{"formula": "AlPO3Se", "sg": "P1", "xc": "vdW-DF3-opt2", "volume [Å^3/atom]": 17.6}